Computed values

At the MACE-MPA-0 (machine-learned potential) level, strontium hafnium ruthenium oxide (Sr2HfRuO6) (#87) shows a lowest zone-center optical phonon frequency (negative if imaginary) of -36.25 cm⁻¹.
According to PBEsol, δ-TiH2 (#225) (-1.2% axial strain in the [111] direction) has a lowest zone-center optical phonon frequency (negative if imaginary) of 1141 cm⁻¹.
According to PBE, ScAlN2 (P3m1) (at 9 GPa) has a lowest zone-center optical phonon frequency (negative if imaginary) of 207.6 cm⁻¹ and an average ε∞ of 5.854.
At the PBE+D3 level, indium gallium antimonide (InGaSb2) (#156) (+1% axial strain in the [11-20] direction) shows a lowest zone-center optical phonon frequency (negative if imaginary) of 60.85 cm⁻¹.
At the PBEsol level, potassium lanthanum hafnium oxide (KLaHf2O6) (#121) ([001] axis strained by +3%, remaining dimensions unchanged) shows a lowest zone-center optical phonon frequency (negative if imaginary) of -79.25 cm⁻¹.
At the r²SCAN+D3(BJ)-ATM level, MgZnO2 (R3m) (+2.4% biaxial strain in the (0001) plane, other dimensions held) shows a lowest zone-center optical phonon frequency (negative if imaginary) of 128.0 cm⁻¹, an average ε∞ of 3.529, a long-wavelength index of refraction (isotropic average) of 1.879 and a birefringence (ne − no) of -0.043.
At the PET-OMAD-S (machine-learned potential) level, Mg2SSe (#115) shows a lowest zone-center optical phonon frequency (negative if imaginary) of 87.63 cm⁻¹.
At the MACE-MPA-0 (machine-learned potential) level, barium mercury zinc oxide (Ba2HgZnO4) (#123) ((001) plane strained biaxially by +2%, remaining dimensions unchanged) shows a lowest zone-center optical phonon frequency (negative if imaginary) of 34.90 cm⁻¹.